Relaxed structures from a DFT study of Bi on As's site at the As core of the 90° Shockley partial in GaAs (F-43m)

They can include metastable forms and reference structures, such as a clean host or a free molecule. Learned potentials proposed many of the starting structures, and made any amorphous part.

The defect in the dipole's cell (As287BiGa288, charge +2), relaxed in r2SCAN:
576
Lattice="19.6274 -19.6999 0.0151 21.968 19.6999 -0.0305 0 0 16.0337" pbc="T T T"
Ga 22.722 -15.99 0.008
As 15.68 -13.531 0.008
As 22.619 -13.538 0.006
Ga 18 -12.708 0.01
As 10.981 -10.254 0.02
As 17.968 -10.248 0.007
Ga 20.287 -9.432 0.005
As 20.322 -6.974 0.006
As 27.18 -7.012 0.002
Ga 22.639 -6.152 0.003
Ga 29.48 -6.24 0.021
Ga 8.6 -6.127 0.014
Ga 15.701 -6.144 0.001
As 29.515 -3.795 0.015
As 8.51 -3.664 0.016
As 15.823 -3.686 -0.001
As 22.759 -3.692 0.002
Ga 3.816 -2.871 0.009
Ga 18.184 -2.872 0.003
Ga 25.08 -2.865 -0.006
As 18.519 -0.426 0.002
Ga 1.121 0.423 0.007
As 35.44 2.823 0
As 21.14 2.873 -0.004
As 14.351 3 -0.004
Ga 23.474 3.711 -0.006
Ga 37.753 3.71 -0.015
Ga 16.642 3.752 -0.003
As 30.602 6.109 0.024
As 16.71 6.185 0.005
As 23.583 6.165 -0.003
Ga 19.006 6.993 -0.003
Ga 25.913 6.976 0.001
Ga 32.941 6.957 -0.002
As 12.133 9.411 -0.011
As 19.025 9.438 0.001
As 25.949 9.438 -0.003
Ga 14.433 10.202 0.025
Ga 21.323 10.265 -0.008
Ga 28.273 10.26 0.007
As 21.284 12.721 -0.013
As 28.249 12.727 -0.009
Ga 16.689 13.465 -0.015
Ga 23.587 13.542 -0.015
As 23.479 16 -0.026
As 3.472 -0.416 0.059
Ga 7.897 0.425 0.069
Ga 30.582 3.622 0.074
As 14.406 12.639 0.063
Ga 31.84 -3.188 0.169
Ga 13.896 0.618 0.246
Bi 32.328 -0.588 0.7
Ga 11.623 0.617 1.332
As 34.85 -0.611 1.8
Ga 12.176 -6.063 1.947
As 12.235 -3.576 1.862
Ga 24.317 0.428 1.932
As 10.965 2.934 1.904
As 16.984 -16.817 2.007
Ga 19.286 -15.982 2.011
As 19.17 -13.531 2.01
As 26.043 -13.503 1.99
Ga 14.472 -12.745 2.015
Ga 21.473 -12.71 2.008
As 14.466 -10.262 2.009
As 21.437 -10.257 2.007
As 28.306 -10.259 1.993
Ga 30.616 -9.51 2.005
Ga 9.817 -9.396 2.027
Ga 16.8 -9.435 2.013
Ga 23.738 -9.432 2.008
As 30.608 -7.085 2.01
As 16.839 -6.966 2.019
As 23.763 -6.981 2.008
As 9.829 -6.903 2.014
Ga 19.175 -6.155 2.012
Ga 26.068 -6.176 2.004
As 5.026 -3.674 2.022
As 19.3 -3.693 2.017
As 26.157 -3.718 2.003
Ga 35.133 -3.034 2.013
Ga 21.637 -2.86 2.002
Ga 28.462 -2.931 2.021
Ga 14.671 -2.824 1.983
As 28.745 -0.463 1.983
As 21.96 -0.411 1.983
Ga 17.481 0.428 2.022
Ga 39.289 0.432 1.964
As 4.237 2.875 1.998
As 17.713 2.876 2.004
As 24.634 2.873 1.988
Ga 34.162 3.572 2.017
Ga 20.022 3.705 2.002
Ga 27.009 3.671 2.001
Ga 6.489 3.763 1.962
Ga 13.212 3.823 1.977
As 27.088 6.14 2
As 34.101 6.074 1.996
As 13.269 6.238 2.005
As 20.128 6.157 2.002
Ga 29.434 6.948 2.035
Ga 8.701 7.013 1.951
Ga 15.577 6.983 2.011
Ga 22.437 6.989 2.001
As 15.583 9.416 2.025
As 22.473 9.447 1.999
As 29.462 9.434 2.01
Ga 17.874 10.241 2.006
Ga 24.788 10.27 1.998
As 17.834 12.689 2.002
As 24.763 12.731 1.992
Ga 20.12 13.525 1.992
Ga 27.08 13.563 1.997
As 20.008 15.979 1.979
Ga 22.29 16.814 1.976
As 21.983 19.273 1.975
Ga 32.902 -6.319 2.123
Ga 7.346 -2.809 2.059
As 15.177 -0.405 2.064
Ga 4.641 0.432 2.056
As 32.874 -3.891 2.231
As 7.03 -0.353 2.198
As 31.686 2.826 2.162
Ga 30.915 0.509 2.65
As 11.758 -0.37 3.668
Ga 11.171 -2.769 3.918
As 38.123 -0.429 3.929
Ga 27.595 0.407 3.934
Ga 35.753 0.418 3.893
Ga 9.857 3.811 3.935
As 9.845 6.236 3.949
As 20.44 -16.821 4.014
Ga 22.727 -15.985 4.015
As 15.679 -13.539 4.013
As 22.616 -13.539 4.013
Ga 18 -12.714 4.013
Ga 24.906 -12.716 4.008
As 10.982 -10.26 4.026
As 17.97 -10.257 4.013
As 24.863 -10.273 4.009
Ga 27.159 -9.477 4
Ga 13.305 -9.391 4.005
Ga 20.288 -9.44 4.012
As 20.322 -6.983 4.012
As 27.156 -7.045 4.007
As 13.324 -6.901 3.985
Ga 29.466 -6.337 4.011
Ga 22.634 -6.156 4.009
Ga 15.679 -6.115 4.02
Ga 8.672 -6.019 4.024
As 29.451 -3.919 4.006
As 36.249 -3.781 4.036
As 22.748 -3.7 4.007
As 15.773 -3.646 4.03
As 8.695 -3.507 4.027
Ga 3.791 -2.883 4.014
Ga 18.154 -2.854 4.016
Ga 25.061 -2.881 4.004
As 3.46 -0.426 4.014
As 25.305 -0.425 3.987
Ga 1.136 0.428 3.992
Ga 20.857 0.426 4.015
As 28.141 2.831 4.034
As 14.29 2.882 3.965
As 21.149 2.874 4.002
As 35.429 2.857 4.001
As 7.574 2.992 3.987
Ga 16.588 3.693 4.004
Ga 23.484 3.706 3.995
Ga 37.762 3.705 3.977
As 16.684 6.143 4.013
As 23.595 6.166 3.999
Ga 32.942 6.949 4.009
Ga 12.138 7.018 4.007
Ga 18.985 6.965 4.005
Ga 25.925 6.989 4.001
As 12.13 9.441 4.012
As 19.014 9.416 4.005
As 25.969 9.458 3.998
Ga 14.444 10.183 4.041
Ga 21.312 10.252 4.003
Ga 28.299 10.298 4.007
As 21.276 12.708 3.996
As 28.306 12.783 3.995
Ga 16.698 13.473 4.021
Ga 23.577 13.531 3.993
As 23.461 15.987 3.983
Ga 18.861 16.815 3.982
As 18.501 -0.408 4.064
Ga 14.06 0.42 4.059
As 30.587 6.134 4.082
As 14.432 12.608 4.083
Ga 31.662 -3.048 4.223
Ga 30.556 3.661 4.153
Ga 8.055 0.609 4.26
As 31.106 -0.646 4.845
Ga 10.323 0.612 5.35
As 28.798 -0.628 5.795
As 34.783 -0.477 5.919
Ga 39.278 0.424 5.933
As 10.945 2.929 5.916
As 16.968 -16.823 6.015
Ga 19.275 -15.99 6.018
As 19.161 -13.537 6.02
As 26.044 -13.499 6.024
Ga 14.51 -12.7 6.017
Ga 21.467 -12.718 6.019
As 21.429 -10.265 6.018
As 28.309 -10.256 6.004
As 14.484 -10.233 6.006
Ga 30.612 -9.482 6.031
Ga 9.817 -9.398 6.03
Ga 16.815 -9.424 6.015
Ga 23.73 -9.443 6.012
As 30.605 -7.053 6.038
As 16.85 -6.964 6.011
As 23.75 -6.995 6.015
As 9.828 -6.906 6.027
Ga 19.183 -6.153 6.014
Ga 26.054 -6.209 6.014
Ga 12.173 -6.063 6.008
As 26.113 -3.764 6.016
As 5.005 -3.698 6.011
As 19.305 -3.696 6.011
As 12.226 -3.571 6.004
Ga 28.41 -3.037 5.995
Ga 21.64 -2.865 6.013
Ga 35.085 -2.941 6.011
Ga 7.317 -2.831 6.012
As 21.953 -0.416 6.02
Ga 4.49 0.436 6.037
Ga 24.269 0.444 6.008
As 4.235 2.887 6.006
As 17.697 2.866 6.011
As 24.609 2.885 6.011
Ga 13.236 3.726 5.975
Ga 20.016 3.693 6.005
Ga 26.966 3.704 6.006
Ga 34.245 3.696 6.037
Ga 6.499 3.765 6.017
As 20.124 6.15 6.008
As 13.259 6.168 5.996
As 27.072 6.165 6.015
As 34.157 6.156 6.01
Ga 8.707 7.009 5.968
Ga 15.56 6.959 6.02
Ga 22.436 6.978 6.003
As 15.58 9.396 6.04
As 22.471 9.436 6.004
As 29.452 9.463 6.024
Ga 17.875 10.218 6.013
Ga 24.786 10.257 6.003
As 17.848 12.662 6.012
As 24.755 12.718 5.996
Ga 20.125 13.526 6.001
Ga 27.07 13.544 5.993
As 20.017 15.984 5.988
Ga 22.297 16.823 5.988
As 22 19.284 5.966
Ga 32.901 -6.29 6.085
Ga 14.637 -2.795 6.057
As 6.785 -0.411 6.096
Ga 17.329 0.425 6.068
As 31.913 2.838 6.148
Ga 29.41 6.991 6.057
As 32.87 -3.852 6.155
As 14.931 -0.343 6.195
Ga 32.559 0.457 6.471
As 10.192 -0.398 7.673
Ga 10.829 -2.795 7.918
As 25.472 -0.42 7.943
Ga 27.857 0.424 7.908
Ga 35.935 0.385 7.878
Ga 9.872 3.78 7.933
As 20.439 -16.822 8.022
Ga 22.727 -15.986 8.025
As 15.68 -13.53 8.025
As 22.624 -13.533 8.022
Ga 18 -12.707 8.026
Ga 24.905 -12.674 8.017
As 10.98 -10.253 8.037
As 17.968 -10.248 8.024
As 24.879 -10.234 8.017
Ga 13.312 -9.419 8.014
Ga 20.287 -9.432 8.022
Ga 27.182 -9.436 8.009
As 20.32 -6.974 8.023
As 27.201 -6.989 8.018
As 13.352 -6.944 7.992
Ga 22.637 -6.153 8.021
Ga 29.506 -6.202 8.036
Ga 8.6 -6.125 8.031
Ga 15.7 -6.145 8.019
As 36.233 -3.795 7.999
As 8.51 -3.662 8.033
As 15.822 -3.686 8.017
As 22.753 -3.692 8.02
As 29.563 -3.745 8.029
Ga 3.819 -2.871 8.027
Ga 18.181 -2.872 8.022
Ga 25.071 -2.864 8.014
As 18.514 -0.426 8.022
As 38.238 -0.437 7.96
Ga 1.13 0.425 8.026
Ga 20.838 0.428 8.009
As 35.451 2.823 8.018
As 7.625 2.891 8
As 21.137 2.873 8.015
As 28.176 2.86 7.983
As 14.352 2.998 8.013
Ga 16.644 3.748 8.014
Ga 23.469 3.713 8.013
Ga 37.761 3.713 8.001
As 30.597 6.111 8.043
As 9.84 6.209 7.967
As 16.713 6.18 8.022
As 23.58 6.166 8.015
Ga 12.14 6.983 7.997
Ga 19.007 6.99 8.015
Ga 25.909 6.979 8.02
Ga 32.937 6.957 8.014
As 12.134 9.411 8.005
As 19.028 9.435 8.019
As 25.947 9.441 8.014
Ga 14.433 10.204 8.039
Ga 21.325 10.263 8.009
Ga 28.269 10.27 8.026
As 21.288 12.718 8.005
As 28.248 12.733 8.009
Ga 16.693 13.464 8.004
Ga 23.59 13.541 8.002
As 23.482 15.999 7.992
Ga 18.856 16.798 7.991
As 3.478 -0.416 8.078
Ga 7.899 0.426 8.084
Ga 30.583 3.625 8.094
As 14.407 12.643 8.077
Ga 31.876 -3.015 8.217
Ga 13.897 0.617 8.263
As 32.442 -0.625 8.739
Ga 11.623 0.617 9.349
As 34.735 -0.617 9.76
As 12.234 -3.575 9.879
As 10.965 2.934 9.92
As 16.991 -16.815 10.022
Ga 19.292 -15.979 10.027
As 19.172 -13.529 10.026
As 26.044 -13.501 10.007
Ga 14.471 -12.745 10.03
Ga 21.475 -12.708 10.024
As 14.466 -10.262 10.025
As 21.439 -10.255 10.023
As 28.307 -10.257 10.009
Ga 30.617 -9.509 10.019
Ga 9.816 -9.394 10.043
Ga 16.8 -9.435 10.03
Ga 23.74 -9.43 10.024
As 30.607 -7.083 10.024
As 16.838 -6.966 10.036
As 23.766 -6.979 10.023
As 9.828 -6.902 10.031
Ga 19.174 -6.154 10.029
Ga 26.071 -6.174 10.018
Ga 12.176 -6.062 9.963
As 5.028 -3.672 10.04
As 19.299 -3.693 10.036
As 26.159 -3.717 10.015
Ga 35.113 -3.037 10.019
Ga 21.635 -2.859 10.022
Ga 28.463 -2.932 10.025
Ga 14.67 -2.824 10.001
As 28.767 -0.474 9.957
As 21.958 -0.41 10.005
Ga 17.48 0.428 10.043
Ga 24.313 0.43 9.958
Ga 39.295 0.435 9.973
As 4.239 2.876 10.015
As 17.713 2.876 10.023
As 24.631 2.875 10.005
Ga 34.156 3.572 10.019
Ga 20.021 3.705 10.021
Ga 27.004 3.674 10.014
Ga 6.49 3.764 9.979
Ga 13.213 3.822 9.994
As 27.085 6.143 10.016
As 34.101 6.073 10.008
As 13.27 6.237 10.021
As 20.128 6.157 10.021
Ga 8.702 7.014 9.967
Ga 15.579 6.979 10.024
Ga 22.437 6.99 10.02
Ga 29.43 6.957 10.048
As 15.586 9.412 10.035
As 22.474 9.446 10.017
As 29.459 9.441 10.025
Ga 17.875 10.24 10.023
Ga 24.788 10.27 10.017
As 17.837 12.688 10.02
As 24.764 12.732 10.01
Ga 20.123 13.522 10.009
Ga 27.08 13.565 10.017
As 20.012 15.977 9.995
Ga 22.293 16.814 9.992
As 21.987 19.273 9.989
Ga 32.894 -6.31 10.123
Ga 7.347 -2.809 10.076
As 15.176 -0.405 10.084
Ga 4.647 0.433 10.073
As 31.702 2.775 10.141
As 32.862 -3.879 10.236
As 7.034 -0.352 10.215
Ga 31.013 0.399 10.434
As 11.756 -0.369 11.686
Ga 11.17 -2.769 11.935
As 38.111 -0.43 11.918
Ga 27.648 0.404 11.93
Ga 35.733 0.416 11.888
As 20.441 -16.821 12.031
Ga 22.728 -15.984 12.032
As 15.679 -13.539 12.028
As 22.616 -13.538 12.029
Ga 18 -12.714 12.028
Ga 24.906 -12.716 12.025
As 10.982 -10.26 12.04
As 17.971 -10.256 12.029
As 24.863 -10.273 12.026
Ga 27.158 -9.478 12.017
Ga 13.305 -9.39 12.021
Ga 20.289 -9.439 12.027
As 20.325 -6.981 12.027
As 27.156 -7.045 12.022
As 13.324 -6.901 12.001
Ga 29.466 -6.338 12.027
Ga 22.637 -6.153 12.025
Ga 15.68 -6.115 12.037
Ga 8.672 -6.019 12.042
As 29.456 -3.922 12.011
As 36.241 -3.767 12.045
As 22.754 -3.697 12.022
As 15.773 -3.646 12.048
As 8.695 -3.508 12.045
Ga 3.792 -2.883 12.032
Ga 18.155 -2.853 12.035
Ga 25.069 -2.875 12.017
As 3.463 -0.426 12.029
As 25.343 -0.421 11.994
Ga 1.14 0.429 12.005
Ga 20.858 0.426 12.036
As 28.147 2.832 12.038
As 14.29 2.883 11.982
As 21.15 2.874 12.021
As 35.426 2.858 12.003
As 7.574 2.992 12.004
Ga 16.588 3.694 12.022
Ga 23.484 3.707 12.013
Ga 37.762 3.704 11.988
Ga 9.858 3.81 11.952
As 16.683 6.144 12.03
As 9.845 6.235 11.964
As 23.595 6.167 12.018
Ga 32.942 6.948 12.019
Ga 12.138 7.018 12.022
Ga 18.985 6.966 12.023
Ga 25.925 6.989 12.018
As 12.13 9.441 12.026
As 19.014 9.416 12.023
As 25.969 9.458 12.017
Ga 14.445 10.179 12.046
Ga 21.312 10.252 12.02
Ga 28.299 10.298 12.025
As 21.276 12.707 12.014
As 28.306 12.783 12.014
Ga 16.694 13.481 12.031
Ga 23.578 13.531 12.01
As 23.463 15.986 11.999
Ga 18.859 16.815 11.992
As 18.502 -0.408 12.084
Ga 14.058 0.42 12.077
Ga 30.56 3.648 12.117
As 30.59 6.123 12.075
As 14.433 12.602 12.076
Ga 31.671 -3.059 12.234
Ga 8.055 0.609 12.278
As 31.152 -0.646 12.724
Ga 10.323 0.612 13.37
As 28.869 -0.623 13.786
As 34.803 -0.468 13.928
Ga 39.275 0.426 13.933
As 10.944 2.93 13.933
As 16.963 -16.822 14.029
Ga 19.273 -15.99 14.033
As 19.16 -13.537 14.037
As 26.042 -13.502 14.041
Ga 14.516 -12.694 14.033
Ga 21.466 -12.719 14.036
As 21.429 -10.265 14.035
As 28.306 -10.262 14.021
As 14.488 -10.228 14.022
Ga 30.608 -9.489 14.047
Ga 9.818 -9.401 14.045
Ga 16.818 -9.421 14.031
Ga 23.73 -9.442 14.028
As 16.853 -6.961 14.027
As 23.751 -6.993 14.03
As 9.829 -6.908 14.044
Ga 19.186 -6.151 14.03
Ga 26.056 -6.205 14.028
Ga 12.173 -6.063 14.025
As 26.124 -3.757 14.027
As 5.004 -3.7 14.029
As 19.31 -3.694 14.027
As 12.226 -3.571 14.021
Ga 28.426 -3.03 13.998
Ga 21.647 -2.863 14.028
Ga 35.073 -2.942 14.028
Ga 7.316 -2.832 14.03
As 21.971 -0.416 14.034
Ga 24.296 0.44 14.015
As 4.233 2.886 14.023
As 17.696 2.867 14.029
As 24.616 2.883 14.025
Ga 13.235 3.728 13.992
Ga 20.016 3.694 14.023
Ga 26.974 3.7 14.013
Ga 34.253 3.711 14.043
Ga 6.498 3.763 14.035
As 13.258 6.17 14.012
As 20.124 6.151 14.026
As 27.076 6.161 14.029
As 34.164 6.168 14.024
Ga 8.706 7.005 13.985
Ga 15.558 6.962 14.036
Ga 22.437 6.979 14.021
As 22.471 9.437 14.022
As 29.456 9.452 14.037
Ga 17.872 10.222 14.027
Ga 24.786 10.256 14.02
As 17.843 12.667 14.024
As 24.755 12.717 14.014
Ga 20.121 13.528 14.015
Ga 27.071 13.542 14.011
As 20.013 15.986 14.001
Ga 22.295 16.823 14.001
As 21.997 19.284 13.971
As 30.6 -7.063 14.054
Ga 32.907 -6.329 14.085
As 32.877 -3.905 14.142
Ga 14.636 -2.794 14.074
As 6.784 -0.412 14.114
Ga 4.488 0.435 14.054
Ga 17.328 0.427 14.085
As 31.906 2.898 14.116
Ga 29.419 6.976 14.061
As 15.577 9.4 14.054
As 14.93 -0.342 14.213
Ga 32.576 0.542 14.281
As 10.19 -0.399 15.692
Ga 10.828 -2.796 15.936
Ga 27.892 0.425 15.926
Ga 35.958 0.388 15.905
As 20.434 -16.824 16.038
Ga 24.899 -12.682 16.034
As 24.869 -10.243 16.034
Ga 27.171 -9.453 16.026
Ga 13.314 -9.419 16.031
As 13.353 -6.944 16.009
As 36.23 -3.792 16.013
As 25.498 -0.423 15.955
As 38.257 -0.434 15.964
Ga 20.844 0.427 16.019
As 7.625 2.89 16.018
As 28.181 2.861 15.997
Ga 9.871 3.78 15.951
As 9.839 6.209 15.984
Ga 12.139 6.983 16.014
Ga 18.854 16.801 16.005
